Computed values

r²SCAN+rVV10 predicts that Ca2AgSbO6 in No. 11 has a net magnetization of 0.0 Bohr magnetons per atom.

r2SCAN meta-GGA gives Ag24RuP23S24 in No. 8 (remark: the magnetic order is undecided) a net magnetization of 0.0 Bohr magnetons per atom.

r2SCAN meta-GGA gives Cu2MgSiSe4 in I-42m a net magnetization of 0.0 Bohr magnetons per atom.

r²SCANh predicts that Mg18Zn8TiO27 in No. 166 (remark: the magnetic order is undecided) has a net magnetization of 0.0 Bohr magnetons per atom.